{"compound": "cathodic reaction of [SnF₃(OH)₂(H₂O)]⁻ with 2 H⁺ and 2 e⁻ to give [SnF₃]⁻ and 3 H₂O in aqueous media", "method": "ωB97M-V/SMD//B3LYP-D4 with no outer waters", "remark": "this method missed its lab check; the method's mean absolute error on like measurements is 0.49 V", "standard redox potential (vs. SHE) [V]": 0.34}
{"compound": "amorphous SiO2 with 4.1 OH per nm²", "system": "reaction Ru(tmm)(CO)3 → Ru(tmm)(CO)2* + CO (Ru(tmm)(CO)3 = tricarbonyl(trimethylenemethane)ruthenium) at a full inhibitor layer of butanoic acid (bound by nPrCOOH + OH* → C4H7O2* + H2O; 3.4 per nm²), less one molecule per cell,, 1.45 nm² cell", "method": "r²SCAN+rVV10", "remark": "an unconfirmed saddle; one patch of a glass that a learned potential made; the slab has a lower form", "reacting Ru···O separation at the transition state [Å]": 2.83, "reacting Ru···C separation at the transition state [Å]": 2.90}
{"compound": "β-SiC", "system": "interstitial tantalum, charge state +3, free-carrier scattering neglected", "method": "HSE06 (partly with r²SCAN force constants) + T-matrix and Boltzmann transport", "remark": "the same calculation in r2SCAN missed its lab check on dopants that give free carriers; the defect's scattering is probably a little low; may not be converged in the phonon mesh; from a small supercell, whose images affect the defect strongly; rough, as a distortion around the defect is nearly unstable", "critical defect concentration for a 10% drop in κL at 300 K [cm^-3]": 9.6e+17, "critical defect concentration for a 50% drop in κL at 300 K [cm^-3]": 1.6e+19}
{"compound": "CH₃CH₂CH₂CH₂_ads → CH₃CH₂CH₂CH_ads + H_ads on aluminum-terminated Al₃Ti(110)", "method": "harmonic transition-state theory on optB88-vdW//rev-vdW-DF2", "remark": "the same calculation in rev-vdW-DF2 missed its lab check on barriers", "log₁₀ of the forward rate constant kf (s⁻¹) at 200 °C": 2.1, "log₁₀ of the forward rate constant kf (s⁻¹) at 300 °C": 4.0, "log₁₀ of the forward rate constant kf (s⁻¹) at 400 °C": 5.3, "log₁₀(k_−1/s⁻¹), reverse step, per site with θ = 1 for each reacting adsorbate, T = 300 °C": 5.6}
{"compound": "the reaction CH2NH2* → CH2NH* + H* on Ni(111)", "method": "harmonic transition-state theory on optB88-vdW//rev-vdW-DF2", "remark": "the same calculation in rev-vdW-DF2 missed its lab check on barriers", "log₁₀ of the forward rate constant kf (s⁻¹) at 200 °C": 2.6, "log₁₀ of the forward rate constant kf (s⁻¹) at 300 °C": 4.5, "log₁₀ of the forward rate constant kf (s⁻¹) at 400 °C": 5.9, "log₁₀(k_−1/s⁻¹), reverse step, per site with θ = 1 for each reacting adsorbate, T = 300 °C": 4.4}
{"compound": "a 5-atom Cu cluster on bare Si(100), with buckled dimers (p(2×2))", "system": "unreacted with the surface", "method": "rev-vdW-DF2", "remark": "the same calculation in r2SCAN+rVV10 missed its lab check; an atom lies within the surface; rests on an intact structure that is metastable against reacting with the surface", "energy of the heaped or upright form less the flat-lying form [eV]": 0.36}
{"compound": "cleavage of the AsH₂–CF₃ bond in gas-phase AsH₂(CF₃)", "method": "B2GP-PLYP-D3(BJ)//ωB97X-D3(BJ)", "remark": "not checked against measurements", "energy required to break the bond at T = 0 K [eV]": 2.63}
{"compound": "HfN", "space_group": "Fm-3m", "system": "cleavage on the (110) plane, with a stepped cut in a cell of 4.52 × 6.40 Å", "method": "r²SCAN+rVV10 on r²SCAN geometries", "remark": "not checked against measurements; r2SCAN probably overstates the clean faces' magnetism", "relaxed work of separation W_sep for the lowest-energy structure found with r2SCAN (both surfaces combined) [J/m2]": 5.31}
{"compound": "tBuOH adsorbed on bare Cu(111)", "system": "adsorbed without dissociation, 1.14/nm²", "method": "r²SCAN+rVV10", "total Bader charge summed over the adsorbate atoms, net of nuclear charge [e]": 0.00, "Δφ upon adsorption [eV]": -1.20}
{"compound": "Ga-Zn-O in the amorphous phase (Ga:Zn at. ratio 1:5)", "system": "Zn atom (neighbours O at 1.93, 1.95 and 1.96 Å; nearest metal Ga at 2.67 Å; 4.94 Å from the defect) at an O vacancy holding one H (charge 0; as H on metal; the missing O was bonded to 1 Ga and 2 Zn; nearest metals Zn at 1.8 Å, Zn at 2.1 Å, Zn at 2.7 Å, Zn at 2.8 Å and Ga at 2.8 Å)", "method": "LAK on r²SCAN geometries", "remark": "not checked against measurements; a learned potential made the glass; the structure isn't a minimum in HSE06; the isotropic part lacks core polarization; this form is never the stable one in HSE06", "⁶⁷Zn isotropic hf coupling [MHz]": 218, "⁶⁷Zn hyperfine tensor eigenvalue closest to zero [MHz]": 206, "intermediate-magnitude principal value of the ⁶⁷Zn hyperfine tensor [MHz]": 208, "largest-magnitude principal component of the zinc-67 hyperfine interaction [MHz]": 240}
{"compound": "IrAl", "space_group": "Pm3̄m", "system": "freestanding 0.43 nm (111) film, conduction along [101̄] at 300 K, 5 layers of atoms, each face ending in aluminum", "method": "RPBE on rescaled r²SCAN geometries", "remark": "not checked against measurements", "ballistic conductance per unit width at E − EF = -0.2 eV [G₀/nm]": 5.00, "ballistic conductance per unit width at E − EF = -0.1 eV [G₀/nm]": 4.78, "ballistic conductance per unit width at E − EF = +0.1 eV [G₀/nm]": 3.01, "ballistic conductance per unit width at E − EF = +0.2 eV [G₀/nm]": 2.91}
{"compound": "bare W(110) surface", "system": "reaction FC6H4NH2 → C6H5FN* + H* (by C-H scission), 1.13 nm² surface unit cell, gas-phase pressure of 10 Pa", "method": "transition-state theory on optB88-vdW//r²SCAN+rVV10", "remark": "r2SCAN+rVV10 missed its lab check on sticking probabilities; assumes that the H is carried off; with estimated vibrations", "log10(net TOF / s⁻¹) at 150 °C, without competing reactions": 4.0, "log10(net TOF / s⁻¹) at 250 °C, without competing reactions": 4.3, "log10(net TOF / s⁻¹) at 350 °C, without competing reactions": 4.3, "log10(net TOF / s⁻¹) at 450 °C, without competing reactions": 4.3}
{"compound": "gas-phase dissociation SiCl3(OiPr)⁺ → SiCl2(OiPr)⁺ + Cl", "method": "ωB97M-V//ωB97X-D3(BJ)", "remark": "not checked against measurements", "dissociation energy at 0 K [eV]": 1.75}
{"compound": "isolated neutral Ca–Sn atom pair", "system": "lowest state found, E(AB) − E(A) − E(B)", "method": "scalar-relativistic LDA", "remark": "not checked against measurements", "interatomic potential at 0.6 Å [eV]": 1005.5, "interatomic potential at 0.7 Å [eV]": 586.3, "interatomic potential at 0.8 Å [eV]": 360.6, "interatomic potential at 0.9 Å [eV]": 233.9, "interatomic potential at 1 Å [eV]": 157.2, "interatomic potential at 1.1 Å [eV]": 107.4}
{"compound": "CH3Br adsorbed on Si-terminated C49-TiSi2(021) (axes a < c < b)", "method": "rev-vdW-DF2", "remark": "this method missed its lab check", "adsorption energy E_ads (negative = bound) [eV]": -0.39, "formation energy E_f with respect to gaseous CH₄, HBr and H₂ [eV]": 0.37}
{"compound": "non-crystalline Si₃N₄ with 4.3 surface NH₂ and 4.3 surface NH per square nanometer", "system": "reaction N-H* + BCl3 → N-BCl2* + HCl, 1.16 nm² supercell", "method": "HSE06-D3(BJ)//r²SCAN+rVV10", "remark": "r2SCAN+rVV10 missed its lab check on barriers; includes a surface proton's move; its edge-sharing tetrahedra may be unusually reactive; one patch of a glass that a learned potential made; the slab has a lower form", "activation barrier from the adsorbed state [eV]": 0.58}
{"compound": "lattice diffusion of N in fcc Rh", "method": "RPBE", "remark": "the same calculation in r2SCAN missed its lab check", "migration barrier of the interstitial N [eV]": 1.13}
{"compound": "O-transfer step from adsorbed MoO₂I to the Mo(110) surface, MoO₂I* → MoOI* + O*", "method": "harmonic transition-state theory on rev-vdW-DF2", "remark": "this method missed its lab check on barriers; a bond is so stretched that an adsorbate may be little more than its pieces; the saddle has no imaginary mode on a rigid slab; an earlier saddle may be higher", "log₁₀ of the forward rate constant kf (s⁻¹) at 200 °C": 9.7, "log₁₀ of the forward rate constant kf (s⁻¹) at 300 °C": 10.2, "log₁₀ of the forward rate constant kf (s⁻¹) at 400 °C": 10.6}
{"compound": "the gas-phase abstraction Ti(N(CH3)2)3Cp + H → Ti(CH3NCH2)(N(CH3)2)2Cp + H2", "method": "transition-state theory with Eckart tunneling on ωB97M-V//ωB97X-D3(BJ)", "remark": "not checked against measurements", "log10 of the per-collision reaction probability at 100 °C in the high-pressure limit": -3.9, "log10 of the per-collision reaction probability at 200 °C in the high-pressure limit": -3.6, "log10 of the per-collision reaction probability at 300 °C in the high-pressure limit": -3.4, "log10 of the per-collision reaction probability at 400 °C in the high-pressure limit": -3.2}
{"compound": "non-crystalline In–Ga–Zn oxide with [In]:[Ga]:[Zn] = 1:1:2", "system": "O atom (neighbours Ga at 1.82 Å (which has 3 O), Zn at 1.96 Å (4 O), In at 2.02 Å (4 O); 2.8 Å from the defect) at an O vacancy holding one H (charge 0; as H on metal; the missing O was bonded to 2 Ga and 1 Zn; nearest metals Ga at 1.9 Å, Zn at 2.5 Å, Ga at 2.7 Å, Zn at 3.1 Å and Zn at 3.2 Å)", "method": "r2SCAN", "remark": "a learned potential made the glass; this form is never the stable one in HSE06", "Ns↑ − Ns↓ in the atom's PAW sphere [electrons]": 0.005, "p-electron spin moment of the atom within its PAW sphere [electrons]": 0.049}
{"compound": "Ir6 adsorbed on single-layer 1T-PtSe₂", "method": "r²SCAN+rVV10", "remark": "this method missed its lab check; reactions weren't searched for, so a lower one may exist", "relative energy of the surface-bond-cleaving geometry versus the lowest-lying intact geometry [eV]": -1.73}
{"compound": "(1̄11) surface of β-ZrF₄", "system": "reaction Zr* + PMe3(g) → Zr(PMe3)* at a top Zr atom (originally bonded to 6 F), 1.80 nm² surface cell", "method": "ωB97M-V//r²SCAN+rVV10", "remark": "not checked against measurements; a state may be metastable", "energy change on ligand uptake [eV]": -1.15}
{"compound": "non-crystalline In–Ga–Zn oxide with [In]:[Ga]:[Zn] = 3:1:1", "system": "In atom (bonded to 6 O; 3.39 Å from the defect) at an O vacancy (charge +2; the missing O was bonded to 4 In; nearest metals In at 2.4 Å, Ga at 2.4 Å, In at 2.6 Å, In at 2.7 Å and In at 2.7 Å)", "method": "LAK on r²SCAN geometries", "remark": "such values missed their lab check, which had only other elements; a learned potential made the glass; the structure isn't a minimum in HSE06", "indium-115 quadrupolar coupling C_Q [MHz]": 173}
{"compound": "F_O in amorphous In-Zn oxide (In:Zn = 2:1)", "system": "fourfold oxygen site, In–O bonds of 2.05, 2.10, 2.20 and 2.34 Å before substitution, εF at the CBM, ½F₂ and ½O₂ as references", "method": "HSE06", "remark": "a learned potential made the glass; not checked against measurements; one site in one model", "E^f (q = +1) [eV]": -2.14}